With LAK, we obtain for SrLaAgGe (F-43m) a formation enthalpy of -0.49 eV atom⁻¹.
With SevenNet-0 (machine-learned potential), we obtain for Hf2AgNi (Amm2) a formation enthalpy of -0.21 eV atom⁻¹.